When the recoil ejection of Si(CH3) from the surface of Si(111), with one CH3 on each top Si atom (Si(CH3) recoiling as a unit along the outward normal, bound to the surface by 3 Si–Si bonds, its Si initially 2.30 Å below the uppermost atom, 1.15 nm² supercell at 0 K) is calculated with DFT (r2SCAN), the mean length of its Si-Si bonds to the surface (before the kick) is 2.36 Å, the Si-C bond length within the group (before the kick) is 1.90 Å, the mean C-H bond length within the group (before the kick) is 1.09 Å and the Σq_Bader of the group before the kick is -0.07 e.